[HSE06 hybrid DFT] Sc2Se (P-3m1, No. 164), iodine substituting for selenium (ISe), 1 of 9 replaced: electronic density of states near the Fermi level (within about 0.4 eV) = 0.839 states/eV per atom
[HSEsol] VMo11 (Immm, No. 71), (0 0 1) surface plane, thickness t = 13.2 Å (remark: doubtful: it includes the strain energy of another functional's geometry): E_surf = 3.4 J/m^2
[PET-MAD-S 1.6 (machine-learned potential)] Ga6S6TeSe2 (C2/m, No. 12) (remark: doubtful: it includes the strain energy of another functional's geometry): ΔHf = -0.6 eV/atom
[HSE06+D3(BJ)] ZrVSnSe6 (Cm, No. 8): calculated band gap = 0.0 eV
[PET-OMAD-S (machine-learned potential)] MgMoN2 (P6_3/mmc, No. 194), lutetium substituting for magnesium (LuMg), 1 of 8 replaced: energy of substitution = -0.4 eV
[r2SCAN meta-GGA] Ba2CuO3 (Immm), N substituting for O (next to 2 Cu), 6.67% N: electronic density of states near the Fermi level (within about 0.4 eV) = 0.171 states/eV per atom
[N12] ordered Cd0.8Zn0.2Te (Cm, No. 8) (remark: doubtful: it includes the strain energy of another functional's geometry): ΔHf = -0.4 eV/atom
[HSE12] LaBiO4 (C2/c, No. 15), (0 0 1) surface plane, thickness t = 6.2 Å: E_vac − E_CBM = 4.0 eV